formula & space group & case & functional & substitution energy [eV] \\
\hline
MgZn5Se4Te2 & P31m & Sb substituting for Se (site 1 of 2), 1 in 12 & r²SCAN+D4 & 2.90 \\
D024 TiPd3 & P63/mmc & Sr substituting for Ti (site 2 of 2), 1 in 12 & DFT-r2SCAN & 0.90 \\